r²SCAN run on Y₂Hf₇N₁₀ (511̄) in C2/m finished: work function = 2.28 eV
r²SCAN run on NbO2 in I41/amd, (001) surface finished: work function = 3.32 eV
GGA-PBEsol run on NaCaTa2N4 in R-3m, (0001) surface finished: work function = 2.59 eV
r²SCAN run on Y₄GaN₃ (101̄2) in P6₃/mmc finished: work function = 2.84 eV
GGA-PBEsol run on TiTaN₃ (041) in Cmcm finished: work function = 5.06 eV
RPBE run on In₃Te₂ (011̄5) in R3̄m finished: work function = 4.31 eV
r²SCAN run on Ta₃MoNi₂ (110) in Fmm2, non-spin-polarized finished: work function = 4.36 eV
r²SCAN run on HfZr₂WC₄ (101̄0) in P6₃/mmc finished: work function = 3.76 eV